| compound | case | method | remark | result |
|---|---|---|---|---|
| Si(111), with one H on each top Si atom | etch step (*Si)SiCl3 + HCl(g) → *SiH + SiCl4(g) (HCl breaking the last Si-Si back bond; once the site has reacted with 2 HCl), 1.15 nm² cell | ωB97M-V//r²SCAN+rVV10 with a CCSD(T) cluster correction | not checked against measurements | E_ads before reaction (negative = bound) -0.18 eV |
| α-cristobalite SiO2(101) with 4.9 single silanols per nm² | reaction O-ZrCl3* + NH3 → O-ZrCl2(NH2)* + HCl (co-reactant's ligand exchange; following O-H* + ZrCl4 → O-ZrCl3* + HCl; the grafted Zr is bonded to one O and one OH of the surface), 1.63 nm² cell | rev-vdW-DF2//r²SCAN+rVV10 | not checked against measurements | E_ads before reaction (negative = bound) -1.12 eV; ΔE_rxn from the separated reactants to the separated products 0.90 eV; reaction energy for the lowest-energy site found, between separated reactants and separated products 0.82 eV; reaction energy excluding product desorption (separated reactants to adsorbed products) 0.62 eV; desorption energy of the gaseous product 0.28 eV |